- NbTi$_3$Si$_2$Ge$_2$ (Pmm2), biaxial ε$_∥$ = -0.8%, (001) plane: PET-MAD-S 1.6 (machine-learned potential) strain energy per atom 1.035 meV/atom, half-trace of the in-plane stress tensor (compression negative) -1.282 GPa
- GaAl2N3 (P3m1), -0.5% biaxial strain in the (0001) plane: PET-OMAD-S (machine-learned potential) strain energy per atom 0.717 meV/atom, half-trace of the in-plane stress tensor (compression negative) -2.170 GPa
- Mg$_5$ZnO$_6$ (C2/m), biaxial ε$_∥$ = -1.2%, (001) plane: PET-OMAD-S (machine-learned potential) strain energy per atom 2.901 meV/atom, half-trace of the in-plane stress tensor (compression negative) -4.177 GPa
- WTiO$_4$ (Cmmm), biaxial ε$_∥$ = +2%, (010) plane: PET-OMat-S (machine-learned potential) (remark: doubtful: it relaxed to a cell whose proportions differ from the given one's by over 8%) strain energy per atom 13.18 meV/atom, half-trace of the in-plane stress tensor (compression negative) 8.759 GPa
- B1 PbTe, biaxial ε$_∥$ = -1%, (001) plane: GGA-PBEsol strain energy per atom 2.852 meV/atom, half-trace of the in-plane stress tensor (compression negative) -1.392 GPa
- rock-salt LiH, -1.6% [111] uniaxial strain: PBEsol+D3(BJ) strain energy per atom 0.677 meV/atom, tension-positive uniaxial stress -1.794 GPa
- FeCoNi (P3m1), +2% [0001] uniaxial strain: MACE-MPA-0 (machine-learned potential) strain energy per atom 3.629 meV/atom, tension-positive uniaxial stress 5.115 GPa
- cubic perovskite BaTiO$_3$, biaxial ε$_∥$ = +0.8%, (001) plane: MACE-MPA-0 (machine-learned potential) strain energy per atom 1.557 meV/atom, half-trace of the in-plane stress tensor (compression negative) 2.343 GPa
- Mn$_3$Fe$_5$ (Cmm2), [100], [001] shear strain component = +6.75%: MEAM (force field) strain energy per atom 15.01 meV/atom, shear stress σ$_s$ 5.956 GPa
- CaNiSi$_2$O$_6$ (C2/c), +1% [001] uniaxial strain: rigid-ion Morse (force field) strain energy per atom 0.620 meV/atom, tension-positive uniaxial stress 1.775 GPa
- HfSnSe2S2, sheet, -0.8% uniaxial strain in its plane, at right angles to a shortest lattice vector: GGA-PBE strain energy per atom 0.449 meV/atom, uniaxial membrane stress (negative in compression) -0.409 N/m
- 19H-SiC, +1.5% [0001] uniaxial strain: Tersoff (force field) strain energy per atom 3.863 meV/atom, tension-positive uniaxial stress 8.111 GPa
- BC$_2$N (Pmm2), +4.5% [010] uniaxial strain: PBE+D3 strain energy per atom 29.15 meV/atom, tension-positive uniaxial stress 34.06 GPa
- SnSiC2 (P-4m2), +3% biaxial strain in the (110) plane: rSCAN strain energy per atom 21.78 meV/atom, half-trace of the in-plane stress tensor (compression negative) 8.807 GPa
- Ba$_2$Ti$_2$Fe$_2$As$_4$O (I4/mmm), [001], [110] shear strain component = +6.75%: PET-MAD-S 1.6 (machine-learned potential) strain energy per atom 10.38 meV/atom, shear stress σ$_s$ 2.533 GPa
- YScSi$_2$O$_7$ (C2), biaxial ε$_∥$ = +3.6%, (001) plane: PET-MAD-S 1.6 (machine-learned potential) strain energy per atom 21.07 meV/atom, half-trace of the in-plane stress tensor (compression negative) 7.513 GPa
- Cd$_3$TeS$_2$ (Cmc2$_1$), +1.2% [100] uniaxial strain: PET-OMAD-S (machine-learned potential) strain energy per atom 0.564 meV/atom, tension-positive uniaxial stress 0.535 GPa
- Hf$_2$CN (P4/mmm), biaxial ε$_∥$ = +2%, (100) plane: GGA-PBE (remark: doubtful) strain energy per atom 16.28 meV/atom
- BaPd$_5$ (P6/mmm), [11$\bar{2}$0], [1$\bar{1}$00] shear strain component = +4.5%: PET-MAD-S 1.6 (machine-learned potential) strain energy per atom 4.354 meV/atom, shear stress σ$_s$ 1.646 GPa
- WMoSe3Te, sheet, +1.5% uniaxial strain in its plane, at right angles to a shortest lattice vector, other dimensions held: PET-OMAD-S+D3(BJ) (machine-learned potential) strain energy per atom 2.400 meV/atom, uniaxial membrane stress (negative in compression) 1.632 N/m
- WS2 (P63/mmc), +2% uniaxial strain along [11-20]: PBE0 (remark: doubtful: it includes the strain energy of another functional's geometry) strain energy per atom 6.322 meV/atom
- LiFePO$_4$ (R$\bar{3}$), biaxial ε$_∥$ = +3%, (0001) plane: PET-OMat-S (machine-learned potential) (remark: not the ground state) strain energy per atom 11.51 meV/atom, half-trace of the in-plane stress tensor (compression negative) 5.007 GPa
- ordered Ge$_{0.25}$Si$_{0.75}$ (R3m), biaxial ε$_∥$ = -2%, (0001) plane: r²SCAN strain energy per atom 11.88 meV/atom, half-trace of the in-plane stress tensor (compression negative) -4.736 GPa
- SnGeSe2 (R-3m), +3.6% uniaxial strain along [11-20]: GGA-PBEsol strain energy per atom 6.757 meV/atom, tension-positive uniaxial stress 2.511 GPa